DFT results

At the r²SCAN+DMFT at 600 K level, Sr5Ti5O13 [P-1] shows a percentage of magnetic-ion-derived states at the poorer edge of the DMFT gap E_g, reported as 0 if E_g is zero or set by a wide band of 0.00 %. According to r²SCAN+rVV10, BaB2S4 [Cc] has a ρ_calc of 3.25 g/cm^3, an energy relative to competing phases of -21 meV/atom and an energy of cohesion of 5.04 eV per atom.